Simulation summary

With LDA, we obtain for Co2SbAsS2 in P2_1 (uniaxially strained by +1% along [001]) an elastic strain energy of 1.447 meV per atom and a uniaxial stress σ (positive in tension) of 3.118 GPa.

Calculations on sodium lutetium sulfide in R-3m (biaxial ε∥ = -1.5%, (0001) plane) with OFR2 yield an elastic strain energy of 4.274 meV per atom and a ⟨σ∥⟩ (tension positive) of -2.094 GPa.

Calculations on CsCoS2 in Immm (uniaxial ε_[001] = -3.6%, ε⊥ = 0) with MACE-MPA-0 (machine-learned potential) (remark: doubtful: it relaxed to a cell whose proportions differ from the given one's by over 8%) yield an elastic strain energy of 2.146 meV per atom and a uniaxial stress σ (positive in tension) of -0.677 GPa.

With r²SCAN+rVV10, we obtain for Ga4NP2As in I-42m (strained +1.8% in shear between [110] and [001]) an elastic strain energy of 1.517 meV per atom and a shearing stress of 1.504 GPa.

With PBEsol, we obtain for Li2Ga2Se3Te in C2 (biaxial ε∥ = +2%, (010) plane) an elastic strain energy of 3.028 meV per atom and a ⟨σ∥⟩ (tension positive) of 0.974 GPa.

Calculations on tungstia in P-42_1m (biaxial ε∥ = -0.75%, (001) plane) with WC yield an elastic strain energy of 1.257 meV per atom and a ⟨σ∥⟩ (tension positive) of -2.117 GPa.

With GFN1-xTB (tight binding), we obtain for AlGa3P4 in P3m1 (strained +3.6% in shear between [0001] and [1-100]) an elastic strain energy of 2.770 meV per atom and a shearing stress of 1.124 GPa.

With PET-OMAD-S (machine-learned potential), we obtain for BaAg2Sn2 in I4/mmm (+0.75% biaxial strain in the (100) plane) an elastic strain energy of 0.913 meV per atom and a ⟨σ∥⟩ (tension positive) of 0.746 GPa.

With r2SCAN, we obtain for Zn5S3Te2 in C2 (uniaxial ε_[010] = +3%, ε⊥ = 0) an elastic strain energy of 5.648 meV per atom and a uniaxial stress σ (positive in tension) of 2.605 GPa.

With rVV10, we obtain for Cu2SiO3 in Cmc2_1 (biaxial ε∥ = +0.8%, (100) plane) an elastic strain energy of 1.544 meV per atom and a ⟨σ∥⟩ (tension positive) of 2.379 GPa.

With PET-OMat-S (machine-learned potential), we obtain for Cd3In2GaP3Se3 in Cm (biaxial ε∥ = +0.8%, (010) plane) an elastic strain energy of 1.161 meV per atom and a ⟨σ∥⟩ (tension positive) of 0.836 GPa.

With mBEEF, we obtain for CsKNa2Te2 in P4mm (biaxial ε∥ = -1.2%, (110) plane) an elastic strain energy of 1.315 meV per atom and a ⟨σ∥⟩ (tension positive) of -0.292 GPa.